Calculated properties

Task: estimate the r2SCAN+rVV10 result for Lu3InSe6 in Fdd2.
Answer: E_f -1.71 eV atom⁻¹

Q: What does r2SCAN+U give for NaNi2MnO6 in C2?
A: The crystal density is 4.14 g/cc.

Q: What does PET-MAD give for Ba2CaH6 in P-62m (temperature: 800)?
A: The average linear CTE (300–800 K, MD with a universal MLIP) is 37.7 10⁻⁶/K.

Q: What does r2SCAN+rVV10 give for Cs2Pt5GaP2 in I4/mmm (NM calculation)?
A: The E_f is -0.60 eV atom⁻¹.

Q: What does our DFT code (LDA) give for TiC on GaN with a 14-plane AlN interlayer (strain −1.9%, indium in plane no. 2 of the channel) (remark: planes in order from the GaN)?
A: The sheet density is 21.4 10¹²/cm², the average potential barrier height is 2.43 eV, the minimum nitride-plane buckling is 0.58 Å, the depth of the two-dimensional electron system (2DES) is 3.47 Å and the subband level spacing ΔE_sub is 1.05 eV.

Q: What does HSE06+D3 give for CuAlTeSe in I212121?
A: The total magnetic moment per atom is 0.00 μ_B/atom.

Task: estimate the r²SCAN result for Er4Cu(C2O4)2(HPO3)4(OH)·7H2O in P1.
Answer: E_f -1.78 eV atom⁻¹

Task: estimate the VASP (HSE06 single points, Freysoldt) result for threefold vacancy beside Sr in HfO2 at Δμ(O) = −2 eV (remark: Fermi level 2 eV below the conduction edge).
Answer: E^f 2.74 eV

Task: estimate the r²SCAN result for Pd6SiSb2 in P-62m.
Answer: crystal density 10.21 g/cc, energy above the convex hull of competing phases -4 meV atom⁻¹, energy of cohesion 4.35 eV atom⁻¹ and electronic DOS g(EF) 0.44 per eV per atom

Q: What does our DFT code (LDA, rigid bands) give for F|Si3|H at +1.5% strain with 10×10¹² electrons per cm²?
A: The gate voltage Vg is -0.549 V and the capacitance-equivalent thickness t_CET is 1.87 nm.

Task: estimate the PBE result for H3C–Si–O–Si(NH)–H dimers.
Answer: strain and steric energy penalty 1.14 eV per dimer and ionization energy 4.17 eV

Task: estimate the PBE result for Th3Ir in Pm-3m.
Answer: E_f 0.01 eV atom⁻¹